First-principles data

PBEsol on HSE06 geometries predicts that the Ge–Cu complex (Ge_{Si}–Cu_{i}) in α-quartz silica (charge 0, spin 1/2, about C1 symmetry, nucleus: O with 1 Si at 1.61 Å, 1 Cu at 1.93 Å and 1 Ge at 2.09 Å, 1.93 Å from the atom with the most spin) (remark: this charge is never the stable one) has an isotropic ¹⁷O hyperfine coupling a of -162 MHz, an axial ¹⁷O hyperfine coupling b (A∥ = a + 2b) of -29.8 MHz, a quadrupole coupling eQVzz/h of ¹⁷O of -2.88 MHz and a net spin on the atom (in its Voronoi cell) of 0.187 electrons.
r2SCAN on HSE06 geometries predicts that the Sr–vacancy complex (Sr_{Hf}–Va_{O}) in monoclinic hafnium oxide (charge +1, spin 1/2, on the O site with 3 Hf at a mean 2.08 Å, about C1 symmetry, nucleus: O with 3 Hf at 2.04 to 2.20 Å, 2.97 Å from the atom with the most spin) (remark: this charge is never the stable one; in a test radical the isotropic part was over 25% off the all-electron value) has an isotropic ¹⁷O hyperfine coupling a of -4.10 MHz and an axial ¹⁷O hyperfine coupling b (A∥ = a + 2b) of -4.36 MHz.